At the r²SCAN+D3(BJ) level, a K_Sr center in SrV2O6 in C2/m (1 in 6) (remark: doubtful: it includes the strain energy of another functional's geometry) shows a ΔE_sub of 5.3 eV. At the HSE06 level, a neutral Ga-on-Sb antisite in Sc10Ga3Sb3 in P-62m (32-atom cell) shows a density of states within about 0.4 eV of the Fermi energy of 0.469 states/eV per atom. According to r2SCAN, a neutral V_Ni center (site 1 of 3) in Ni3Au3InSn5 in P3m1 (36-atom cell, from the pure elements) has an energy of formation of 0.7 eV. At the r2SCAN level, Zr3NiCu2Al3(10-10) in P-62m (5.6 Å film) shows an E_vac − EF of 3.3 eV. At the PBEsol level, a Co_Fe center in LaFeCN in P4/nmm (1 in 8) (remark: doubtful: the cells may be in different spin or electronic states, so their differences needn't come from the stated change) shows a ΔE_sub of -0.2 eV. According to AM05, the (101) surface of Ni2AuIn2 in P4/mbm (12.0 Å film) has an E_vac − EF of 4.1 eV. At the HSEsol level, a neutral V_O center (5-fold site) in Na4TcO5 in I4 (30-atom cell) shows a density of states within about 0.4 eV of the Fermi energy of 0.347 states/eV per atom. At the r²SCAN+D3(BJ) level, a 2D form of SbSeCl in P63mc (3 layers) (remark: doubtful) shows an EA of 6.7 eV. According to PET-OMat-S (machine-learned potential), a Ga_Al center (site 1 of 2) in Al4Hf2ZrC6 in R-3m (1 in 16) has a ΔE_sub of 1.1 eV. According to r²SCAN+rVV10, a neutral S_i center in Cu3PS4 in P-43m (32-atom cell) has a density of states within about 0.4 eV of the Fermi energy of 0.377 states/eV per atom. At the PET-OMAD-S (machine-learned potential) level, Ag4SiGeSe2Te4 in Cm shows a bulk modulus of 46 GPa. At the HISS level, YFeF6 in C2/m shows a net spin moment of 0.6 Bohr magnetons per atom. According to r2SCAN, CoPt2Ni(11-20) in R-3m (4.0 Å film) has a net spin moment of 1.0 Bohr magnetons per atom. According to r2SCAN, N substituting for O (3-fold site) in LaAlGeO5 in C2/c (1 in 20) has a total spin moment ms of the cell of 1 μB and a highest spin magnetic moment among all atomic sites of 0.664 μB. At the r2SCAN level, a neutral V_Ti center (site 2 of 5) in Ti12ZnGa3 in P4/mmm (32-atom cell, from the pure elements) shows an energy of formation of 1.8 eV. At the HSE06 level, Sr2OTe in Cmcm shows a length of lattice vector a of 4.260 Å, a unit cell dimension b of 14.81 Å, a cell length c of 7.247 Å, a volumetric mass density of 4.631 g cm⁻³, a mean NN distance of 2.660 Å and an average nearest-neighbor distance around Te (CN = 17) of 3.849 Å. At the LDA level, a 2D form of Hf2ZrSnS8 in C2/m (2 layers) shows an EA of 5.8 eV. At the PBEsol level, Sc2HfPd3Ge3 in Amm2 shows a density of states within about 0.2 eV of the Fermi energy of 0.630 states/eV per atom, a Voigt–Reuss–Hill shear modulus of 56.36 GPa, a VRH-averaged elastic modulus E of 149.8 GPa, a polycrystalline Poisson's ratio ν (Hill average) of 0.329, a polycrystalline longitudinal elastic wave velocity vl of 4.979 km s⁻¹ and a polycrystalline transverse sound velocity of 2.512 km s⁻¹. At the LDA level, Y4N2SSe2 in C2/m shows a reciprocal of the direction-averaged inverse hole effective mass of 0.835 mₑ. At the r2SCAN level, a N_O center (3-fold site) in MgNi4O8 in R-3m (12.5% N) (remark: doubtful: the moment doesn't fit the electron count, so bands are partly filled on this k-mesh) shows a total spin moment ms of the cell of 1.194 μB and a highest spin magnetic moment among all atomic sites of 1.073 μB. According to r²SCAN+D3(BJ), Nb3VTe8 in R-3m (remark: not the ground state) has a density of states within about 0.4 eV of the Fermi energy of 0.456 states/eV per atom, a near-EF spin polarization of 15.88 % and a highest spin magnetic moment among all atomic sites of 2.007 μB. At the r2SCAN level, LaCoO3(001) in Pnma (10.8 Å film) shows a net spin moment of 0.5 Bohr magnetons per atom. At the r2SCAN level, CaRhPtGa2(100) in P4/nmm (8.5 Å film) shows an E_vac − EF of 4.1 eV. At the r2SCAN level, LaYCu2 in Fm-3m shows a length of lattice vector a of 7.122 Å, a volumetric mass density of 6.525 g cm⁻³, a mean NN distance of 3.084 Å and a shortest nearest-neighbor distance of 3.084 Å.